DFT results

As_2O≡Ga• near Al2O3 on cation-terminated In0.5Ga0.5As(001), 0.5 Å into the In0.5Ga0.5As from interface 1, the upper cation-terminated (001) face of In0.5Ga0.5As against Al2O3, total charge +1, reaction: Ga-H + H in a bond of the channel → bare Ga + H2 by HSE06 (remark: one path at one site in one model; the bonds that change differ from those named; the reactants have a lower arrangement; not checked against measurements) → energy of the reaction's starting state measured from an isolated uncharged dangling bond, H2 in vacuum and a hole at the In0.5Ga0.5As valence-band top -0.49 eV